First-principles data

Crystal, Symmetry, Case, Method, Result
HfTe, "I4_1md, #109", under +4.5% shear between [110] and [001], MACE-MPA-0 (machine-learned potential), lowest optical phonon frequency at Γ (imaginary shown as negative) 82.48 1/cm
Ta3W2Mo, "P4/mmm, #123", -, SevenNet-l3i5 (machine-learned potential), lowest optical phonon frequency at Γ (imaginary shown as negative) 68.84 1/cm
LaNiCuGa, "R3m, #160", -, PBEsol, lowest optical phonon frequency at Γ (imaginary shown as negative) 85.74 1/cm
Ag2AlBS4, I-4, -, PET-OMat-S (machine-learned potential), "lowest optical phonon frequency at Γ (imaginary shown as negative) 33.88 1/cm; lattice thermal conductivity at 300 K, averaged over x, y and z 1.160 W/(m·K); in-plane (⊥ c) lattice thermal conductivity at 300 K 1.168 W/(m·K); c-axis component of the lattice thermal conductivity tensor at 300 K 1.145 W/(m·K); mean phonon thermal conductivity κ_ph at 300 K, excluding phonon-isotope scattering 1.171 W/(m·K)"
Na2Li2CaP2, "R-3m, #166", "uniaxially strained by -2.4% along [1-100], zero transverse strain", r2SCAN, lowest optical phonon frequency at Γ (imaginary shown as negative) 134.8 1/cm; ε_∞ (isotropic average) 6.502; isotropically averaged refractive index n(λ → ∞) 2.550
ZrRhAl2, "P4/mmm, #123", -, PET-MAD-S 1.6 (machine-learned potential), lowest optical phonon frequency at Γ (imaginary shown as negative) 131.9 1/cm
gamma''-NbNi3, I4/mmm, "+2% uniaxial strain along [001], other dimensions held", HSE06, lowest optical phonon frequency at Γ (imaginary shown as negative) 171.3 1/cm
HP3-silicon disulfide, -, -, PET-OMAD-S (machine-learned potential), lowest optical phonon frequency at Γ (imaginary shown as negative) 112.5 1/cm
AlGe2Sb, I-42d, on the lattice of GaGe2Sb, r2SCAN, lowest optical phonon frequency at Γ (imaginary shown as negative) 65.88 1/cm
ordered Mg0.25Zn0.75O, "P-4m2, #115", -, PBEsol, "lowest optical phonon frequency at Γ (imaginary shown as negative) 99.74 1/cm; lattice thermal conductivity at 300 K, averaged over x, y and z 31.60 W/(m·K); in-plane (⊥ c) lattice thermal conductivity at 300 K 34.39 W/(m·K); c-axis component of the lattice thermal conductivity tensor at 300 K 26.03 W/(m·K); mean phonon thermal conductivity κ_ph at 300 K, excluding phonon-isotope scattering 34.06 W/(m·K)"
calcium peroxide, "Immm, #71", external pressure of 2.5 GPa, PBEsol, "lowest optical phonon frequency at Γ (imaginary shown as negative) 232.6 1/cm; lattice thermal conductivity at 300 K, averaged over x, y and z 12.06 W/(m·K); mean phonon thermal conductivity κ_ph at 300 K, excluding phonon-isotope scattering 12.16 W/(m·K)"
Ba3SrAg4Te6, "Cm, #8", -, PBEsol, lowest optical phonon frequency at Γ (imaginary shown as negative) 30.83 1/cm
Pd3In, "Pm-3m, #221", "uniaxially strained by +2% along [001], zero transverse strain", r2SCAN, lowest optical phonon frequency at Γ (imaginary shown as negative) 109.5 1/cm
TaNb2Si2C5, "P3m1, #156", -, HSE06, lowest optical phonon frequency at Γ (imaginary shown as negative) 70.04 1/cm
LaYGaSn, "Amm2, #38", -, HSE06, lowest optical phonon frequency at Γ (imaginary shown as negative) 77.08 1/cm
ZrTaRu2, "P4/mmm, #123", -, PBEsol, lowest optical phonon frequency at Γ (imaginary shown as negative) 103.5 1/cm
Fe3Ga, "Immm, #71", -, PET-OMat-S (machine-learned potential), lowest optical phonon frequency at Γ (imaginary shown as negative) 152.2 1/cm
ScTi3Sb2P2, "P3m1, #156", -, r2SCAN, lowest optical phonon frequency at Γ (imaginary shown as negative) 90.54 1/cm
Ti3Pt3Sn2Si, P3m1, -, PET-OMat-S (machine-learned potential), "lowest optical phonon frequency at Γ (imaginary shown as negative) 63.71 1/cm; lattice thermal conductivity at 300 K, averaged over x, y and z 12.06 W/(m·K); in-plane (⊥ c) lattice thermal conductivity at 300 K 12.53 W/(m·K); c-axis component of the lattice thermal conductivity tensor at 300 K 11.14 W/(m·K); mean phonon thermal conductivity κ_ph at 300 K, excluding phonon-isotope scattering 12.27 W/(m·K)"
gallium tantalate, "F-43m, #216", -, PBEsol, lowest optical phonon frequency at Γ (imaginary shown as negative) 27.89 1/cm; ε_∞ (isotropic average) 2.348; isotropically averaged refractive index n(λ → ∞) 1.532; optical birefringence (extraordinary minus ordinary) 0.000
SrLaPt2As2, "P-3m1, #164", -, PBEsol, lowest optical phonon frequency at Γ (imaginary shown as negative) 39.36 1/cm; 300 K lattice-scattering resistivity in the basal plane 16.74 μΩ-cm; c-axis electron-phonon resistivity at 300 K 754.4 μΩ-cm; EPC constant λ 0.286; electron mean free path (EMFP) at 300 K 12.16 nm
MgCd2Zn2Te5, "R3m, #160", -, PBEsol, lowest optical phonon frequency at Γ (imaginary shown as negative) 21.81 1/cm
VRu2Zn, "P4/mmm, #123", -1.5% uniaxial strain parallel to [110], HSE03, lowest optical phonon frequency at Γ (imaginary shown as negative) 87.59 1/cm
MgGa4As4Se, "R3m, #160", -, PBEsol, lowest optical phonon frequency at Γ (imaginary shown as negative) 33.93 1/cm